rhombohedral Sr2PdSi in R3m, #160
functional: r²SCAN+rVV10
remark: metallic, and in good metals electrons carry most of the heat
B/G: 2.54
longitudinal sound velocity vL: 3.18 km/s
transverse elastic wave velocity vt: 1.61 km/s
mean sound velocity vm: 1.81 km/s
Debye temperature θD: 168 K
κL,min: 0.35 W m⁻¹ K⁻¹

Ca3Mg3Ga8 in Immm
functional: r²SCAN
unscreened Drude plasma frequency ħω_p: 4.19 eV
minimum principal-axis bare plasma energy ħω_p,min: 3.00 eV
energy of the lowest plasmon mode: 13.11 eV
αs (opaque sample): 38 %
visible light transmission (VLT) through a 10 nm film: 15 %
spectral extent of optical hyperbolicity: 0.00 eV

orthorhombic Pd3Ge in Pnma, #62
functional: r²SCAN
mean imaginary part of the interband dielectric function from 800 to 2500 nm: 49

triclinic C26H32N8O6S2 in P-1, #2
functional: r²SCAN+rVV10 shifted to the HSE06 gap
n at 589 nm along the indicatrix axis 16° from the crystallographic c axis: 1.66
refractive index for 589 nm light polarised at an angle of 34° to the b-axis: 1.74
refractive index at 589 nm for light polarized at 28° to a: 1.85